Computed values

AM05 gives Ti₄Mn₃Rh [P4/mmm, no. 123] ([110] axis strained by -4.5%, remaining dimensions unchanged) a mean density of states in a window of roughly ±0.2 eV centred on EF of 0.812 states/eV per atom.
LDA gives ordered Ta₀.₅Nb₀.₅ [Pmm2, no. 25] a mean density of states in a window of roughly ±0.2 eV centred on EF of 1.425 states/eV per atom.